Compound	System	Functional	V-Br distance (center to ligand) [Å]	Br-V-Br angle [degrees]
gaseous VBr2⁻	quintet, anion of: vanadium dibromide	ωB97X-D3(BJ)	2.488	180